When Si at the Mo(110)/β-Si3N4(0001) coincidence interface (substitutional solute on the Mo sublattice at 1.1 Å from the interfacial plane, 1.05 nm² per solute, 15:2 supercell matching, rotation 19.5°, in-plane strain in Si3N4 of 3.6% and 1.5%) is calculated with r2SCAN (remark: not checked against measurements; an idealized interface, with no sites tried inside the Si3N4), the energy change on moving the solute from a substitutional site in bulk Mo to the segregation site is -0.58 eV.

We ran PBE0-D3(BJ)//ωB97X-D3(BJ) on the gas-phase dissociative electron attachment e⁻ + InCl2(NEt2) → InCl2⁻ + NEt2 (remark: not checked against measurements) and found that its thermochemical onset at 0 K is -1.00 eV.

We ran ωB97M-V/SMD//B3LYP-D4 with 12 explicit outer waters plus a DLPNO-CCSD(T) correction found without them on the ligand exchange [Au(H2O)2]⁺ + C2H3N3 → [Au(C2H3N3)(H2O)]⁺ + H2O in water (ligand, in any protonation state: 1,2,4-triazole) (remark: the same calculation in ωB97M-V/SMD missed its lab check; the method's mean absolute error on like measurements is 2.3 log units) and found that its lg K for complex formation at 25 °C is 9.6.

We ran r2SCAN-D4/SMD//B3LYP-D4 on the Si–H bond-breaking reaction of SiHF2-H with water in the aqueous phase (model with 3 extra explicit waters, reacting associatively in pure water) (remark: this method missed its lab check; the change with temperature is unreliable) and found that its common logarithm of the transition-state theory (TST) rate per bond per second in pure water at 80 °C is 5.0 and its common logarithm of the transition-state theory (TST) rate per bond per second in pure water at 160 °C is 5.1.

We ran RPBE//rev-vdW-DF2 on the reaction CO2* → CO* + O* on Si-terminated tetragonal MoSi2(112) precovered with 12.1 O per nm² (1.24 nm² cell) (remark: the surface itself rearranges; the layer has a lower arrangement that the search missed; the barrier may be too high, as the path starts above the reactants' lowest state; the layer rearranges into a higher form than its reference, and a lower one may exist; may include a further rebuilding of the surface) and found that its barrier height from the adsorbed reactant to the transition state is 1.22 eV.

We ran LDA on perovskite-type KNbO3 ((001) film at +2% biaxial strain, space group Amm2, pseudocubic axes a ≤ b, single domain at 0 K and fixed strain) (remark: the same calculation in r2SCAN+rVV10 missed its lab check; the cell is polar, so this may be a frozen ferroelectric's response) and found that its large-signal εr (E ⊥ film plane, ±1 MV/cm) is 74.7, its induced out-of-plane polarisation at a field of 1 MV/cm is 6.53 μC/cm² and its out-of-plane Wst at 1 MV/cm is 3.17 J/cm³.

When a Ga atom (bonded to 4 O; 2.95 Å from the defect) at interstitial H (charge -1; as H on metal; nearest metals In at 1.8 Å, Zn at 2.0 Å, In at 2.8 Å, In at 2.9 Å and Ga at 2.9 Å) in amorphous In-Ga-Zn oxide (In:Ga:Zn = 2:1:1) is calculated with HSE06 on r2SCAN geometries (remark: such values missed their lab check; a learned potential made the glass; usually not the lowest form at this charge), the ⁷¹Ga quadrupolar coupling constant C_Q is 23.5 MHz.

When the aqueous cleavage of the Ge-H bond of GeH2(SiH3)-H (a cluster model of SiGe) by F⁻ (3 further explicit waters, etchant at 1 mol/L, direct path with no adduct) is calculated with ωB97M-V/C-PCM//B3LYP-D4 (remark: this method missed its lab check; the change with temperature is unreliable; ωB97M-V's barriers for Ge and SiGe are far above those from measured etch rates), the lg(k/s⁻¹) per bond from Eyring theory at 80 °C and c(etchant) = 1 mol/L is -15.1.